Calculated properties

- the reaction Mo((CH3)3CN)2Cl2* → Mo((CH3)3CN)2Cl* + Cl* on Mo(110) precovered with 5.7 CH3 per nm², 1.75 nm² cell: optB88-vdW//rev-vdW-DF2 (remark: the same calculation in rev-vdW-DF2 missed its lab check on clean surfaces' barriers; the saddle has no imaginary mode on a rigid slab) Ea,app (from the gas-phase reactant) -2.58 eV
- bond-breaking step CH3OH* → CH3O* + hydrogen adatom on iridium (111) with a preadsorbed CO density of 3.9 nm⁻², surface cell area 1.03 nm²: RPBE//rev-vdW-DF2 (remark: any barrier to entering the layer is left out) Ea,app (from the gas-phase reactant) 1.14 eV